Crystal; Case; Functional; Remark; Result
free-standing (111) slab of cubic (Fm-3m) ZrO2 with 5 cation layers; at +3% biaxial strain, bare, held to its symmetry; r2SCAN+rVV10; "not checked against measurements; keeps its phase only while its symmetry is held"; "mean effective coordination number CN_eff for cation plane 1 from the top surface and its counterpart from the bottom surface 6.8; mean effective coordination number CN_eff for cation plane 2 from the top surface and its counterpart from the bottom surface 7.8; mean effective coordination number CN_eff for cation plane 3 from the top surface and its counterpart from the bottom surface 7.9"
antipolar o-Hf0.5Zr0.5O2 (201) film (Pbca, freestanding, 12 cation layers thick); indexed on a 10.0 × 5.2 × 5.1 Å cell, Hf and Zr in alternate planes, bare; r2SCAN+rVV10; not checked against measurements; "mean effective coordination number CN_eff for cation plane 1 from the top surface and its counterpart from the bottom surface 4.8; mean effective coordination number CN_eff for cation plane 2 from the top surface and its counterpart from the bottom surface 6.5; mean effective coordination number CN_eff for cation plane 3 from the top surface and its counterpart from the bottom surface 6.8; mean effective coordination number CN_eff for cation plane 4 from the top surface and its counterpart from the bottom surface 6.8; mean effective coordination number CN_eff for cation plane 5 from the top surface and its counterpart from the bottom surface 6.8; mean effective coordination number CN_eff for cation plane 6 from the top surface and its counterpart from the bottom surface 6.9"
antipolar o-HfO2 (010) film (Pbca, freestanding, 6 cation layers thick); indexed on a 10.0 × 5.2 × 5.0 Å cell, with 2 HF taken up on each face per 50 Å² cell; r2SCAN+rVV10; not checked against measurements; "mean effective coordination number CN_eff for cation plane 1 from the top surface and its counterpart from the bottom surface 6.2; mean effective coordination number CN_eff for cation plane 2 from the top surface and its counterpart from the bottom surface 6.9; mean effective coordination number CN_eff for cation plane 3 from the top surface and its counterpart from the bottom surface 6.9"